DFT results

amorphous InGaZnO4 of low density (4.75 g/cm³), O atom (bonded to 1 In, 1 Ga and 1 Zn; to 2 In, 1 Ga and 1 Zn without the defect; 1.85 Å from the defect) at interstitial H (charge +1; as a hydroxyl; nearest metals Zn at 2.4 Å, In at 2.5 Å, Zn at 2.8 Å, Zn at 2.9 Å and Ga at 3.2 Å) by LAK on r²SCAN geometries (remark: such values missed their lab check; a learned potential made the glass; includes a lasting rearrangement of the glass) → ¹⁷O QCC (C_Q) 3.03 MHz